Calculated properties

Within DFT-LDA, a (10-10) film of TaNbN2 (about 10 Å thick, with P for the outermost N) is found to have a density of states N(E) averaged over approximately E_F ± 0.2 eV of 0.470 states/eV per atom.
Within GGA-PBE, tetragonal Al3Sn (I4/mmm, tetragonal) is found to have a density of states N(E) averaged over approximately E_F ± 0.2 eV of 0.422 states/eV per atom and a mean Fermi speed of 13.29 10⁵ m/s.
cubic GaS8V4(001) (F-43m, cubic) (14.4 Å thin film) was studied in GGA-PBEsol, where its density of states N(E) averaged over approximately E_F ± 0.2 eV equals 0.512 states/eV per atom, its electron spin polarization in an energy window around E_F equals 10.32 % and its highest spin moment of any atom equals 1.093 μ_B.
hexagonal AuZn (P6_3/mmc, hexagonal) was studied in rev-vdW-DF2, where its density of states N(E) averaged over approximately E_F ± 0.2 eV equals 0.250 states/eV per atom and its mean Fermi speed equals 10.74 10⁵ m/s.
Within r2SCAN+rVV10, tetragonal PdPtSi (I-4m2, tetragonal) is found to have a density of states N(E) averaged over approximately E_F ± 0.2 eV of 0.428 states/eV per atom and a mean Fermi speed of 6.945 10⁵ m/s.
orthorhombic CuO2Sr(001) (Cmcm, orthorhombic) (6.0 Å thin film) was studied in GGA-PBE, where its density of states N(E) averaged over approximately E_F ± 0.2 eV equals 0.724 states/eV per atom.
A two-dimensional crystal of trigonal NbSSe (P-3m1, trigonal) (2L) was studied in optB88-vdW, where its density of states N(E) averaged over approximately E_F ± 0.2 eV equals 0.885 states/eV per atom.
hexagonal MoP(11-20) (4.8 Å thin film) was studied in GGA-PBEsol, where its density of states N(E) averaged over approximately E_F ± 0.2 eV equals 0.406 states/eV per atom.
W2Ag (P-3m1) was studied in DFT-LDA, where its density of states N(E) averaged over approximately E_F ± 0.2 eV equals 0.790 states/eV per atom and its mean Fermi speed equals 4.212 10⁵ m/s.
Within GGA-PBEsol, the (100) surface of Ru2CuAl (Pmn21) (8.6 Å film) is found to have a density of states N(E) averaged over approximately E_F ± 0.2 eV of 0.888 states/eV per atom.
rhombohedral AsBiGa2 (R3m, rhombohedral) was studied in vdW-DF-cx, where its density of states N(E) averaged over approximately E_F ± 0.2 eV equals 0.095 states/eV per atom.
orthorhombic GeSiTi(010) (Fdd2, orthorhombic) (6.5 Å thin film) was studied in r²SCAN, where its density of states N(E) averaged over approximately E_F ± 0.2 eV equals 0.911 states/eV per atom.